{"formula": "paraelectric LiNbO3", "case": "at 5 gigapascals", "experimental value": "LiNbO3 (R3c) at ambient pressure: smallest direct gap = 3.9 eV (single crystal, 298 K, direct transition)", "xc": "DFT-LDA", "theoretical minimum direct band gap [eV]": 2.636}
{"formula": "L10 AuCu", "sg": "P4/mmm, tetragonal", "xc": "DFT-LDA", "DOS near EF (about ±0.2 eV) [states/eV per atom]": 0.316, "direction-averaged ωp [eV]": 8.166, "ab-plane unscreened plasma frequency [eV]": 8.206, "unscreened plasma frequency along c [eV]": 8.087, "mean ρ0 × λ over crystal directions [10⁻¹⁶ Ω m²]": 8.399, "resistivity–mean free path product in the basal plane [10⁻¹⁶ Ω m²]": 8.037}
{"formula": "Nd2AlGaO6", "sg": "R-3", "case": "at 15 GPa", "xc": "PBE0", "largest on-site spin moment [μ_B]": 2.833}
{"formula": "Mg5S7Zn2", "sg": "Immm, orthorhombic", "xc": "r2SCAN meta-GGA", "ρ [g/cc]": 3.296, "mean NN distance [Å]": 2.565, "length of lattice vector a [Å]": 3.647, "b-axis lattice constant [Å]": 5.162, "length of lattice vector c [Å]": 25.51, "average of the 6 shortest interatomic distances from the S site [Å]": 2.579}
{"formula": "Mo3Se4Te4Ti", "sg": "P3m1, trigonal", "xc": "r2SCAN+rVV10", "DOS near EF (about ±0.4 eV) [states/eV per atom]": 0.292}
{"formula": "BiNbO4", "sg": "Cmmm, orthorhombic", "xc": "DFT (PBE)", "directionally averaged hole effective mass (harmonic mean) [m_0]": 0.378}
{"formula": "NiPtSi", "sg": "F-43m, cubic", "xc": "DFT (PBEsol)", "remark": "without LO-TO splitting", "highest optical phonon frequency at Γ [cm-1]": 281}
{"formula": "C6Hf2NbTi3", "sg": "C2/m, monoclinic", "xc": "r2SCAN meta-GGA", "shortest Ti–X distance (X in the first shell) [Å]": 2.192, "maximum first-shell bond length around titanium [Å]": 2.227}